Task: estimate the r²SCAN result for Cr5Po2Te6 (P-3m1).
Answer: μ_0M (r2SCAN) 0.49 T

Task: estimate the r²SCAN result for trigonal Cr2Te3 (P-31c, trigonal).
Answer: μ_0M (r2SCAN) 0.55 T, self-consistent r2SCAN anisotropy field 4.6 T, upper bound on the magnetic energy product calculated self-consistently with r²SCAN 60 kJ/m³ and κ (magnetic hardness, r2SCAN, self-consistent) 2.06

Q: What does r²SCAN give for tetragonal Fe5B2S (I4/mcm, tetragonal)?
A: The μ_0M (r2SCAN) is 1.74 T.

Q: What does r²SCAN give for orthorhombic Y4Co19Ir (Immm, orthorhombic)?
A: The μ_0M (r2SCAN) is 1.08 T, the self-consistent r2SCAN anisotropy field is 5.7 T, the upper bound on the magnetic energy product calculated self-consistently with r²SCAN is 233 kJ/m³ and the κ (magnetic hardness, r2SCAN, self-consistent) is 1.62.